Simulation summary

Al(C$_{2}$H$_{5}$)$_{3}$* → Al(C$_{2}$H$_{5}$)$_{2}$* + C$_{2}$H$_{5}$* on Al/Rh-terminated RhAl(110) by optB88-vdW//rev-vdW-DF2 (remark: this method puts whole depositions too far uphill) => reaction energy for separately adsorbed reactants and products -0.06 eV
the reaction CH3OH* + Cl* → CH3O* + HCl* on Mo(321) by optB88-vdW//rev-vdW-DF2 (remark: not checked against measurements) => reaction energy for separately adsorbed reactants and products 1.03 eV
dimer-reconstructed Si(100)-(2×1) surface with each dimer atom capped by one H, etch step (*Si)2(*SiH)SiH + F2(g) → (*Si)2SiHF + *SiHF (F2 breaking the Si-Si dimer bond; doped with P; P in place of a subsurface Si, two bonds from the site), cell area 1.18 nm² by HSE06-D3(BJ)//r2SCAN+rVV10 (remark: not checked against measurements) => reaction energy with the separated reactants as the zero of energy -7.50 eV
amorphous Si3N4 with 4.3 NH2 and 4.3 NH per nm², reaction [C2H3O2]* + Mo(cht)(CO)3 → [C2H3O2]Mo(cht)(CO)2* + CO (Mo(cht)(CO)3 = tricarbonyl(cycloheptatriene)molybdenum) at a full inhibitor layer of acetic acid (bound by AcOH + NH2* → C2H3O2* + NH3; 4.3 per nm²), 1.16 nm² cell by HSE06-D3(BJ)//r2SCAN+rVV10 (remark: not checked against measurements; its edge-sharing tetrahedra may be unusually reactive; one patch of a glass that a learned potential made; the slab has a lower form) => reaction energy with the products still adsorbed, referenced to the separated reactants 0.56 eV, E(separated products) − E(separated reactants) 0.73 eV